compound & space group & system & method & remark & heat of formation [eV/atom] \\
\hline
AuMoZr2 & P4/mmm & - & DFT (r2SCAN) & - & -0.38 \\
CaAu3Ni2 & P6/mmm & - & SevenNet-0 (machine-learned potential) & - & -0.27 \\
C4Nb2WZr & R3m & - & OFR2 & - & -0.60 \\
GaInPt & P4/nmm & - & DFT-PBEsol & - & -0.52 \\
MoRh2TaTi2 & P4mm & - & DFT (r2SCAN) & - & -0.41 \\
Cs5CuO2Te & P4/mmm & - & r²SCAN+rVV10 & doubtful: it includes the strain energy of another functional's geometry & -1.24 \\
Cd2HgS2Se & R3m & - & DFT (r2SCAN) & - & -0.59 \\
Sb8Se9 & R-3m & - & r²SCAN+D3(BJ) & - & -0.24 \\
Fe4Ge3Si & Im-3m & - & DFT-PBEsol & - & -0.22 \\
Ge2IrNi & P21/m & - & DFT-PBEsol & - & -0.23 \\
SSeSn & Pbcm & - & DFT (LDA) & - & -0.23 \\
B2NP & Pmma & - & r²SCAN+D3(BJ) & - & -0.33 \\
AsCuZr3 & Cmcm & - & DFT (LDA) & doubtful: it includes the strain energy of another functional's geometry & -0.45 \\
CuFeNi2Pt & Pm & Pm ordering, 47% unlike pairs & DFT-PBEsol & - & 0.04 \\
GaLuO3 & Imma & - & hybrid DFT (HSE06) & - & -2.77 \\
Co2Ni2Ru & C2/m & - & DFT (LDA) & doubtful: it includes the strain energy of another functional's geometry & 0.14 \\
GeSn11 & P31m & - & PET-OMAD-S (machine-learned potential) & - & 0.01 \\
Ag2AlGaSe6Zn2 & P1 & - & DFT (r2SCAN) & - & -0.69 \\
GeHfO8Ti2 & Cmmm & - & MS1 & - & -2.92 \\
Ga5MoNiTi & Pmm2 & - & mBEEF & doubtful: it includes the strain energy of another functional's geometry & -0.33 \\
GeSiV & P3112 & - & PET-OMat-S (machine-learned potential) & - & -0.28 \\
PdSe & P63mc & - & r²SCAN+rVV10 & - & -0.09 \\
As2B5PSb2 & I-4m2 & - & SCAN & doubtful: it includes the strain energy of another functional's geometry & 0.11 \\
NbSe8W3 & Pmm2 & - & DFT (r2SCAN) & doubtful: it includes the strain energy of another functional's geometry & -0.70 \\
Au3BiSe4 & C2/m & - & PET-OMAD-S (machine-learned potential) & - & -0.08 \\
In2Se4Sn & R-3m & R-3m ordering, 20% unlike pairs & PET-MAD-S 1.6 (machine-learned potential) & doubtful: it includes the strain energy of another functional's geometry & -0.57 \\
La5As4Sb & Immm & - & TPSS & doubtful: it includes the strain energy of another functional's geometry & -1.54 \\
In4SSe & P-3m1 & - & r²SCAN+rVV10 & - & -0.41 \\
Au5BiIn4 & P3m1 & - & vdW-DF-C09 & doubtful: it includes the strain energy of another functional's geometry & -0.01 \\
Al5Zn & Pmma & - & MACE-MPA-0 (machine-learned potential) & - & 0.04 \\
AlHf2NbO8 & I-4m2 & - & hybrid DFT (HSE06) & - & -3.19 \\
Ni7Pt2 & P-31m & - & GAM & - & 0.00 \\